Computed values

Compound & Symmetry & System & Theory & Remark & Result \\
\hline
TaSe4 & P4/mcc & - & r2SCAN & - & DOS within ~0.4 eV of EF 0.245 states/eV per atom \\
tetragonal Nb₂MoRu₄Ag & P4/mmm & - & r²SCAN+SOC & - & DOS within ~0.4 eV of EF 0.782 states/eV per atom \\
tetragonal Mg₂Rh₅GaB₂ & P4/mbm & cadmium incorporated on the gallium sublattice, on 1 of 4 sublattice sites & HSE06 & - & DOS within ~0.4 eV of EF 0.230 states/eV per atom \\
rhombohedral MgFeCr₃AlO₈ & R3m & neutral chromium monovacancy, supercell of 28 atoms & HSE06 & not the ground state & DOS within ~0.4 eV of EF 0.013 states/eV per atom; total spin moment per cell 24 Bohr magnetons; largest local magnetic moment (spin contribution) 3.976 Bohr magnetons \\
tetragonal TiNb₂Pt & P4₂/mmc & palladium incorporated on the platinum sublattice, on 1 of 8 sublattice sites & PBEsol & - & DOS within ~0.4 eV of EF 0.896 states/eV per atom \\
Mo3ReS7Te & Pm & neutral S vacancy (site 6 of 7), 24-atom cell & vdW-DF-C09 & - & DOS within ~0.4 eV of EF 0.388 states/eV per atom; total spin moment per cell 0.001 Bohr magnetons; largest local magnetic moment (spin contribution) 0.000 Bohr magnetons \\
tetragonal copper monoxide (CuO) & P4₂/mmc & phosphorus incorporated on the oxygen sublattice, with 12.5% phosphorus & r2SCAN & - & DOS within ~0.4 eV of EF 0.464 states/eV per atom \\
rock-salt InSe & Fm-3m & Re substituting for In, 1 in 16 & SG4 & - & DOS within ~0.4 eV of EF 0.375 states/eV per atom \\